Computed values

Compound  Symmetry  System  Method  Highest power factor over relaxation time (300 K) [×10¹⁰ W/(m K² s)]  Highest power factor over relaxation time (600 K) [×10¹⁰ W/(m K² s)]  Highest power factor over relaxation time (900 K) [×10¹⁰ W/(m K² s)]
BaSr2Si3O9  P-1  electrons  r²SCAN+SOC  2.8  7.6  14
Ga2SiSe  I-42d  holes  r²SCAN+SOC  17  51  85